- Li2Zn5TiS8 (space group P-4), (103) surface: r2SCAN surface energy 0.6 J/m²
- AgFeS2 (space group Pna21), (100) surface, slab: large: the study of adsorption in HSE06+D4 (starting from r2SCAN's structures) adsorption energy of CO by HSE06+D4 -0.30 eV
- RbSn (100) (space group I41/acd): r2SCAN surface energy 0.2 J/m²
- NaGeSi2As3 (space group C2/m): r2SCAN+rVV10 energy of formation -0.2 eV per atom
- AgRhTe4 (space group P2/m), no spin: r2SCAN+D4 density 7.56 g/cm³, states at Fermi level 0.326 per eV per atom
- ScPd7 (116) (space group I4/mmm): r2SCAN surface energy 1.7 J/m²
- Sn3Si2O(PO4)6 (space group R-3): G0W0@r2SCAN, before the exciton calculated band gap by G0W0, before the exciton 7.96 eV
- Rb3SrIO6 (space group R3): r2SCAN density 4.47 g/cm³, energy above competing phases 7 meV/atom, cohesive energy 3.61 eV/atom